Computed values

clean AlN(10-10), N atom (in C5H16NSi2; bonded to H and 2 Si, and to Al of the surface) of reacted SiMe3(NHSiMe3) (split into C5H16NSi2 (on Al and N) and CH3 (on Al)), surface coverage 0.59 nm⁻²; HSE06 ΔSCF on r²SCAN+rVV10 geometries (remark: its lab check passed, but had no case like this; other products may be lower); N 1s core-level binding energy (CLBE, from the surface's pre-adsorption vacuum level, aligned to one measured peak) 404.01 eV; binding energy offset of the nitrogen 1s photoemission peak from the substrate's own peak 2.89 eV
SiC (silicon carbide) (space group P63mc), Al_i at the C-terminated core of the 30° Shockley partial of a basal-plane dislocation, 4H polytype, Burgers vector 1/3⟨1-100⟩, line along ⟨11-20⟩, glide plane (0001), core structure: glide set, with its core atoms paired along the line, one defect per 12.3 Å of line; DFT-r2SCAN (remark: not checked against measurements); ε(+1/-1) − E_VBM,bulk at the core 1.52 eV; Fermi level above the bulk VBM at which the defect in the bulk changes between charge states +3 and +1 1.76 eV